DFT results

tin silicide (SnSi3) (Pmn21, No. 31) was studied in r²SCAN, where its computed electronic band gap equals 0.39 eV.